Simulation summary

DFT (PBEsol) run on Co (Fm-3m), (3 -1 1) surface, unreconstructed, vicinal to (100) (remark: not checked against measurements) finished: electron work function = 4.56 eV